DFT results

[r2SCAN+D3(BJ)] Pt3SnS3Se5 (#6), neutral Pt-site vacancy (VPt) (next to 1 S and 5 Se), 24-atom cell: average outward movement of the atoms coordinating the defect site = -0.140 Å, maximum atomic displacement in the host lattice = 0.685 Å
[HSE] IrNb (#51), Ta atom occupying a Nb lattice site (TaNb) (site 1 of 2), 1 in 12: ΔE_sub = -0.2 eV
[r²SCAN] Ni3LaSi2 (#194): volume per atom = 15 Å3/atom
[rVV10] MnS5F (#1), nanosheet, 2 layers: calculated Eg = 0.0 eV
[GGA-PBEsol] Bi2ScS4Cl (010) surface (#12), 9.8 Å film: ionisation energy = 5.8 eV
[HSE] In2CuAu9 (#123), neutral Au self-interstitial (Au_i), 24-atom cell, from the pure elements (remark: doubtful: it includes the strain energy of another functional's geometry): formation enthalpy = 2.5 eV
[WC] chalcopyrite CdGeAs2, Re atom occupying a Ge lattice site (ReGe), 1 in 8: calculated HOMO-LUMO gap = 0.000 eV
[LAK] Sn2Ge5Si (#25), neutral Si antisite on the Ge site (SiGe) (site 3 of 5), 32-atom cell, from the pure elements (remark: doubtful: it includes the strain energy of another functional's geometry): formation enthalpy = 0.1 eV
[GGA-PBEsol] Hg2CuTi-type GaCoMn2 (110) surface, 4.0 Å film: surface energy σ = 2.5 J m⁻²
[BEEF-vdW] ZnRhScMg (110) surface (#216), 4.5 Å film: vacuum work function = 3.5 eV
[r²SCAN] Zn2MgF6 (10-10) surface (#162), 8.8 Å film: surface energy σ = 0.9 J m⁻²
[WC] Pb7SeTe6 (I4/mmm), neutral Te vacancy (site 3 of 3), 28-atom cell, from the pure elements (remark: doubtful: it includes the strain energy of another functional's geometry): formation enthalpy = 2.1 eV